r2SCAN+D4 gives ErCl$_2$ (110) (space group F-43m, #216) an electron work function of 2.7 eV. r2SCAN meta-GGA gives Al$_5$Mo$_7$N$_{14}$ (space group C222$_1$, #20) a total magnetic moment per atom of 0.0 μ_B/atom. r2SCAN+U gives Ca$_3$V$_{17}$O$_{20}$ (space group C2/m, #12) a maximum local magnetic moment of 2.22 μB, a saturation magnetization of 0.00 T and an energy gain of the FM state over the most stable alternative spin configuration of -256 meV per magnetic atom. r2SCAN meta-GGA predicts that trigonal Ti$_2$C (0001) (space group R-3m, #166) has a γ$_{surf}$ of 2.0 J/m2.